Compound  System  Functional  Remark  Reacting H-O distance at the transition state (shorter of two) [Å]  Reacting H-O distance at the transition state (longer of two) [Å]  Reacting Ru-O distance at the transition state (shortest of 3) [Å]  Reacting Ru-O distance at the transition state (longest of 3) [Å]
methylated amorphous SiO2 with 2.8 × 10¹⁴ Si-CH3/cm² and 1.4 × 10¹⁴ OH/cm² (SiOCH model)  reaction O-H* + Ru(acac)3 → O-Ru(acac)2* + Hacac (Ru(acac)3 = tris(acetylacetonato)ruthenium) at a full inhibitor layer of (dimethylamino)trimethylsilane (bound by SiMe3(NMe2) + H* → SiC3H9* + C2H7N; 0.7 per nm²), surface cell area 1.45 nm²  r2SCAN+rVV10  an unconfirmed saddle; one patch of a glass that a learned potential made; the slab may have a lower form  1.15  1.30  2.03  3.72